Within HSE06 hybrid DFT, Ag on Zn's site next to F on O's site in wurtzite ZnO in P63mc (charge +1, spin 1/2, about Cs symmetry, nucleus: Zn with 4 O at 1.96 to 1.98 Å, 3.53 Å from the atom with the most spin) is found to have a quadrupole coupling constant of ⁶⁷Zn of 3.18 MHz, an electric field gradient asymmetry parameter of 0.88, an integrated spin magnetization in the atom's Voronoi volume of 0.005 electrons, an integrated s spin density inside the atomic PAW sphere of -0.001 electrons, a spin-up minus spin-down p occupation in the atom's PAW sphere of 0.001 electrons and a Nd↑ − Nd↓ in the atom's PAW sphere of 0.005 electrons.